First-principles data

With r2SCAN on HSE06 geometries, we obtain for the Hf_Al-B_Al complex in w-aluminium nitride (charge 0, spin 1/2, about C1 symmetry, nucleus: Al with 4 N at 1.85 to 1.90 Å, 3.26 Å from the atom with the most spin) a ²⁷Al quadrupolar coupling constant of 2.42 MHz and a Voronoi atomic spin population ρ of 0.013 electrons.